Calculated properties

PBEsol on r2SCAN geometries predicts that Os diffusion by exchange with a vacancy in hexagonal Ta₂AlC in #194 (replacing aluminum, with an aluminum-site vacancy as its partner) (remark: the same calculation in r2SCAN missed its lab check) has an activation energy of diffusion at a fixed vacancy concentration of 1.08 eV.
DFT-r2SCAN gives Ir diffusion by exchange with a vacancy in cubic NbC in #225 (replacing niobium, with a niobium-site vacancy as its partner) (remark: this method missed its lab check) an activation energy of diffusion at a fixed vacancy concentration of 4.03 eV.
optB86b-vdW on r2SCAN geometries predicts that Y diffusion by exchange with a vacancy in cubic ScAl in #221 (replacing scandium, with a scandium-site vacancy as its partner) (remark: the same calculation in r2SCAN missed its lab check; the whole cell distorts, so it may depend on the cell's size; an upper bound) has an activation energy of diffusion at a fixed vacancy concentration of 1.49 eV.